| formula | case | functional | remark | effective correlation energy U (negative for negative-U behavior), charge state +1 [eV] | effective correlation energy U (negative for negative-U behavior), charge state 0 [eV] |
|---|---|---|---|---|---|
| Si_C near the SiO₂/4H-SiC polar-face interfaces (model 3) | 3.0 Å into the 4H-SiC from interface 2, the C face, (000-1), of 4H-SiC against SiO2, at a site bonded to 4 Si | TASK | one site in one model; the same calculation in HSE06 missed its lab check | 0.56 | 2.83 |